Computed values

Formula	Symmetry	Case	Theory	Remark	N↑ − N↓ in the atom's Voronoi cell [electrons]
o-HfO2	Pca2_1	(Y_Hf–V_O) defect complex, charge +2, spin 1/2, on the O site with 3 Hf at a mean 2.10 Å, about C1 symmetry, nucleus: Y with 7 O at 2.17 to 2.82 Å, part of the defect, 2.34 Å from the atom with the most spin	PBEsol on HSE06 geometries	the electron may be partly the host's own	-0.001
4H-SiC	-	(As_Si–Ti_Si) defect complex, 4H polytype, charge 0, spin 1/2, on the hexagonal site of Si and the quasi-cubic site of Si, about Cs symmetry, nucleus: Si with 4 C at 1.84 to 1.91 Å, 3.0 Å from the atom with the most spin	r2SCAN on HSE06 geometries	-	0.010